formula & case & theory & remark & result \\
\hline
amorphous InGaZnO4 (cooled at 270 K/ps) & Zn atom (bonded to 4 O; 2.71 Å from the defect) at interstitial H (charge -1; as a hydroxyl; nearest metals Ga at 2.5 Å, Zn at 2.6 Å, Zn at 2.7 Å, In at 2.7 Å and Zn at 2.8 Å) & HSE06 on r2SCAN geometries & such values missed their lab check; a learned potential made the glass; it may ionize in a larger cell; metals trap two of the electrons, and in HSE06 such forms are almost never as stable as charge +1; includes a lasting rearrangement of the glass & quadrupole coupling C_Q of ⁶⁷Zn 20.1 MHz \\
fluorinated monoclinic HfO$_2$(001) with a bridging F density of 7.6 nm⁻², after HF adsorption at 3.8 nm⁻² & 1.05 nm² surface cell & r2SCAN+rVV10 & the starting surface has a lower form & mean Bader charge (added F bonded to 1 Hf) -0.72 e; mean F-Hf bond length (added F bonded to 1 Hf) 1.938 Å \\
free-standing (-101) slab of monoclinic (P21/c) Hf$_{0.5}$Zr$_{0.5}$O$_2$ with 8 cation layers & Hf planes alternating with Zr planes, H$_2$O coverage: 5 per 35 Å² cell on each face & r2SCAN+rVV10 & not checked against measurements & surface stress along the cell's 5.21 Å edge (positive if tensile) 1.06 N/m; surface stress perpendicular to the cell's 5.21 Å edge (positive if tensile) 1.94 N/m; magnitude of the shear surface stress along the cell's 5.21 Å edge 0.01 N/m \\
reaction AlH(CH$_3$)$_2$F* + RhF$_5$* → Rh(CH$_3$)F$_5$* + AlH(CH$_3$)F* on the Al/Rh-terminated RhAl(110) surface & - & harmonic transition-state theory on optB88-vdW//rev-vdW-DF2 & the same calculation in rev-vdW-DF2 missed its lab check on barriers; a pose with a barely broken bond is lower; only an estimate, as no saddle converged & log10 of the forward rate constant in s⁻¹ (200 °C, per site at unit coverages) 0.5; log10 of the forward rate constant in s⁻¹ (300 °C, per site at unit coverages) 2.4; log10 of the forward rate constant in s⁻¹ (400 °C, per site at unit coverages) 3.7 \\
*Ni(CH$_2$CHCH$_2$)$_2$ → *Ni(CH$_2$CHCH$_2$)(CH$_2$CHCH) + *H on the Al/Ni-terminated NiAl(110) facet & - & RPBE//rev-vdW-DF2 & this method puts whole depositions too far uphill & reaction energy (each species adsorbed separately) -0.46 eV \\
N_O defect in a-In-Ga-Zn-O with a cation ratio of In:Ga:Zn = 4:1:1 & O site with d(O–Ga) = 2.07 Å and d(O–In) = 2.18, 2.19, 2.20 Å in the defect-free cell & r2SCAN & a learned potential made the glass; not checked against measurements, and a related check on crystals missed; a single hole may be bound too weakly; one site in one model & effective correlation energy U 0.51 eV \\
4H-silicon carbide & Cl at the C position, 4H polytype, C(h) site, q = 0, S = 1/2, symmetry ~Cs & PBEsol on HSE06 geometries & - & net spin on all the C atoms 0.33 electrons; net spin on all the Cl atoms 0.02 electrons; net spin on all the Si atoms 0.65 electrons \\
bixbyite indium oxide & interstitial N, charge +1, spin 1, about C1 symmetry, nucleus: In with 6 O at 2.07 to 2.25 Å, 2.94 Å from the atom with the most spin & r2SCAN on HSE06 geometries & - & quadrupole coupling eQVzz/h of ¹¹⁵In 241 MHz; net spin on the atom (in its Voronoi cell) 0.011 electrons \\
amorphous In-Ga-Zn-O (In:Ga:Zn = 2:1:1) & In atom (bonded to 5 O at 2.08 to 2.17 Å), quenched structure 2, no defects & r2SCAN & such values missed their lab check, which had only other elements; a learned potential made the glass; the sign means little, as η is near 1 & quadrupole coupling C_Q of ¹¹⁵In 139 MHz; field-gradient asymmetry η 0.94 \\
fcc Cu [110]-tilt asymmetric GB (-6 6 7)/(-7 7 5) (12.7°) & - & PBEsol & not checked against measurements; a lower structure may exist; may depend on the cell's size & grain boundary energy 0.63 J/m² \\
aqueous [Zn(CHN4)(H2O)5]⁺ & octahedral, singlet, ligand bound by 1 ring N; ligand, in any protonation state: tetrazolate & B3LYP-D4/C-PCM with 12 explicit outer waters & - & mean bond length from Zn to the ligand's ring N 2.106 Å; mean bond length from Zn to water 2.166 Å; number of hydrogen bonds donated to the outer waters 10; number of hydrogen bonds accepted from the outer waters 5 \\
amorphous Ga-Zn oxide (Ga:Zn = 1:2) & Ga atom (bonded to 4 O; 2.80 Å from the defect) at interstitial H (charge +1; as a hydroxyl; nearest metals Zn at 2.3 Å, Ga at 2.4 Å, Ga at 2.8 Å, Zn at 3.0 Å and Zn at 3.1 Å) & r2SCAN & not checked against measurements; a learned potential made the glass; includes a lasting rearrangement of the glass; without the cell's charged background, about 0.2 eV higher per unit of positive charge; with the core hole its sign may differ & initial-state Ga 1s binding-energy shift (relative to its element's mean in the defect-free film) -0.26 eV; initial-state Ga 1s binding-energy shift (relative to the same atom without the defect) 0.09 eV \\
gas-phase formation of SiH$_2$ClOOH and HCl from SiH$_2$Cl$_2$ and H$_2$O$_2$ by protonolysis & - & ωB97X-D3(BJ) & - & Si-O distance (new bond in the first product) 1.67 Å; Si-O Mayer bond order (new bond in the first product) 1.18; Hirshfeld charge on the Si in the first product 0.40 e; H-Cl distance (new bond in the second product) 1.28 Å; H-Cl Mayer bond order (new bond in the second product) 0.99 \\
interstitial H in amorphous In-Ga-Zn oxide (In:Ga:Zn = 3:2:1) & 174-atom sample no. 2, Fermi level at the conduction band minimum, against ½H2 & HISS & a learned potential made the glass; the activation energy is too high, to judge by measurements & lowest formation energy plus long-range migration barrier (charge +1) 0.22 eV \\
bare Ge(100), with buckled dimers (p(2×2)) & Cl atom (in Cl2HSi; bonded to Si; one of 2 alike) of reacted SiHCl3 (split into Cl2HSi (on Ge) and Cl (on Ge)), coverage 0.78 per nm² & PBEsol ΔSCF on r2SCAN+rVV10 geometries & its lab check passed, but had no case like this; other products may be lower & core-level Cl 2p3/2 binding energy (from the vacuum level of the adsorbate-free surface, calibrated to one measured line) 204.41 eV \\
elementary step CCHCHC* + * → CCHCC* + H* on Mo(110) & - & optB88-vdW//rev-vdW-DF2 & the same calculation in rev-vdW-DF2 missed its lab check & activation barrier from the adsorbed reactant 1.04 eV \\